Simulation summary

Task: estimate the r2SCAN+rVV10 result for the (010) surface of kieserite (MgSO$_{4}$·H$_{2}$O).
Answer: surface energy 0.82 J/m2

Q: What does r²SCAN give for Ho$_{2}$NiSi$_{3}$ (P6/mmm)?
A: The bulk modulus K is 115 GPa.

Q: What does r²SCAN give for Pt$_{5}$Si$_{2}$ (P4/mmm)?
A: The total magnetic moment per atom is 0.00 Bohr magnetons per atom.

Q: What does r2SCAN+rVV10 give for Mg$_{4}$GeSi (R$\bar{3}$m)?
A: The volume per atom is 21.1 A^3/atom.

Task: estimate the r2SCAN+rVV10 result for KBi$_{5}$Nb$_{4}$O$_{18}$ (Cm).
Answer: heat of formation -2.27 eV/atom

Task: estimate the r2SCAN+rVV10 result for Fe$_{3}$Al$_{2}$Ge(11$\bar{2}$2) surface (P6$_{3}$/mmc).
Answer: surface energy 1.92 J/m2

Q: What does HSE give for Ag3P2O7 (Imma)?
A: The calculated VBM–CBM gap is 1.27 eV.

Task: estimate the r2SCAN+rVV10 result for Gd(SH)S (R$\bar{3}$m).
Answer: maximum local moment m$_{max}$ 6.96 Bohr magnetons, saturation magnetisation μ_0M_s 0.00 T and FM stabilisation energy against the most favourable competing order -1 meV per magnetic atom

Q: What does B3LYP give for Cu$_{8}$ZrSi$_{3}$S$_{12}$ (P1)?
A: The calculated band gap with SOC is 2.51 eV, the mass density is 3.80 g/cm3 and the energy above the lowest-energy combination of other phases is 21 meV atom⁻¹.

Task: estimate the r²SCAN result for La$_{2}$Cu$_{15}$Zn$_{2}$ (R$\bar{3}$m).
Answer: bulk modulus K 115 GPa

Task: estimate the HSE result for Sr$_{7}$W$_{4}$O$_{19}$ (C2/m).
Answer: volume per atom 13.3 A^3/atom

Q: What does r²SCAN give for Ca2CuSi3 (Fmmm)?
A: The total magnetic moment per atom is 0.00 Bohr magnetons per atom.

Q: What does r2SCAN with spin-orbit coupling give for Cu$_{2}$Ga$_{2}$Te$_{3}$S (C2)?
A: The valley splitting at the valence band maximum (r2SCAN) is 0.000 meV.

Task: estimate the TASK result for c-zirconium(IV) nitride.
Answer: calculated VBM–CBM gap 1.30 eV
Measurements on Zr3N4 (I-43d) find a band gap of 1.6 eV (cubic Th3P4 type, direct; spectroscopy combined with theory, soft X-ray spectroscopy).

Q: What does r²SCAN give for interstitial S in Sc4HfN5 (Immm)?
A: The change in total magnetic moment of the cell on adding one S atom is 0.00 Bohr magnetons.

Task: estimate the RPBE result for La$_{2}$Rh$_{2}$In (C2/c) (compare: mixture).
Answer: GGA-RPBE atomic volume 24.61 A^3/atom and ΔE$_{f}$ (RPBE) -0.708 eV/atom

Q: What does a hydrogen-like model (on r2SCAN+rVV10's band mass) give for a magnesium interstitial (Mg$_{\mathrm{i}}$) in beta-tin(II) sulfide (Cmcm) (remark: a hydrogen-like estimate)?
A: The donor CTL below the CB minimum is 0.00 eV and the deepest defect energy level (above the VBM or below the CBM, whichever is closer) is 0.00 eV.

Q: What does r2SCAN+rVV10 give for In$_{2}$MoO$_{6}$ (P321)?
A: The heat of formation is -1.98 eV/atom.

Q: What does r²SCAN give for Zr$_{3}$CuS(023) surface (Cmcm)?
A: The work function φ is 3.94 eV.

Q: What does r²SCAN give for Ti$_{4}$NbSiSb$_{2}$(101) surface (I4/mcm)?
A: The work function φ is 3.82 eV.

Task: estimate the r2SCAN+rVV10 result for Ta$_{5}$Ge$_{3}$B (P6$_{3}$/mcm).
Answer: bulk modulus K 223 GPa

Q: What does HSE give for ZnBeGe$_{2}$N$_{4}$ (Pc)?
A: The calculated smallest valence-to-conduction band separation at the same k-point is 4.04 eV, the mass density is 5.60 g/cm3 and the energy above the lowest-energy combination of other phases is 26 meV atom⁻¹.

Q: What does r2SCAN+rVV10 give for the (001) surface of ZrTa2C2 (Immm)?
A: The surface energy is 3.07 J/m2.

Task: estimate the HSE result for Cu$_{2}$Se$_{3}$ (C2/c).
Answer: total magnetic moment per atom 0.00 Bohr magnetons per atom

Q: What does r²SCAN give for Ir$_{2}$GaSn$_{2}$(0001) surface (P6$_{3}$/mmc)?
A: The surface energy is 0.67 J/m2.

Q: What does HSE give for InAsSe3 (R3m)?
A: The calculated smallest valence-to-conduction band separation at the same k-point is 1.30 eV.

Task: estimate the r2SCAN+rVV10 result for Cs2TeO4 (Pnma).
Answer: mass density 4.73 g/cm3, energy above the lowest-energy combination of other phases -93 meV atom⁻¹ and cohesion energy 3.79 eV/atom

Task: estimate the HSE result for MgCd$_{24}$Be$_{7}$O$_{32}$ (Cm).
Answer: heat of formation -1.42 eV/atom

Task: estimate the r2SCAN+rVV10 result for CaHg$_{3}$ (P6$_{3}$/mmc).
Answer: mass density 11.19 g/cm3, energy above the lowest-energy combination of other phases -29 meV atom⁻¹, cohesion energy 1.57 eV/atom and density of states at the Fermi level 0.40 per eV per atom

Task: estimate the r²SCAN result for AsO$_{2}$ (arsenic dioxide) (Pnma).
Answer: ion-clamped dielectric constant 3.75

Q: What does r²SCAN give for La$_{3}$SiN (Pnma)?
A: The volume per atom is 25.3 A^3/atom.

Task: estimate the r²SCAN result for olivine-type Mg$_{2}$SnSe$_{4}$.
Answer: volume per atom 25.3 A^3/atom